1. LuIrBr (P-3m1), (0001) surface plane: r2SCAN+rVV10 electron work function 4.61 eV
2. InZr4N3 (P63/mmc), (10-12) surface plane: r2SCAN meta-GGA electron work function 3.06 eV
3. Hf2Ti3Si4 (P21/c), (101) surface plane: r2SCAN meta-GGA electron work function 3.89 eV
4. CaPd5P2 (Immm), (103) surface: r2SCAN meta-GGA electron work function 4.50 eV
5. Lu2CoAl4Ge2 (I4/mmm), (001) surface plane, spin-restricted: r2SCAN meta-GGA electron work function 2.95 eV
6. Ta2V3C4 (C2/m), (101) surface: r2SCAN meta-GGA electron work function 4.18 eV
7. Sr2NiGe3 (Fmmm), (111) surface plane, spin-restricted: r2SCAN meta-GGA electron work function 3.45 eV
8. BaZn (Pm-3m), (110) surface: r2SCAN meta-GGA electron work function 2.47 eV